Simulation summary

Task: estimate the HSE06 (relaxed in HSE06) + transition-state theory with r2SCAN prefactors result for one hydrogen atom at an oxygen vacancy site in amorphous InGaZnO$_{4}$ with a low density of 5.53 g/cm³ (site-averaged value) (remark: a learned potential made the glass; not checked against measurements).
Answer: lg(k/s⁻¹) at 100 °C of the lowest-barrier reaction turning metal-bound H into hydroxyl, q = +1 -0.9, lg(k/s⁻¹) at 250 °C of the lowest-barrier reaction turning metal-bound H into hydroxyl, q = +1 3.1 and lg(k/s⁻¹) at 400 °C of the lowest-barrier reaction turning metal-bound H into hydroxyl, q = +1 5.4